a 2-atom Re cluster on bare Ge(100), with buckled dimers (p(2×2)), lowest form found, including any reaction with the surface; r2SCAN+rVV10 (remark: an atom lies within the surface; the lowest form lies wholly beneath the top layer; it reacts with the surface, and a lower structure may well be missing); minimum Re-Re interatomic distance in the cluster: 2.39 Å; closest contact with a surface Ge atom: 2.40 Å; Q_Bader of the cluster: -0.11 e; ms of the cluster (Hirshfeld, net): 0.0 Bohr magnetons; E_adh, frozen free-cluster reference (positive = bound): 10.23 eV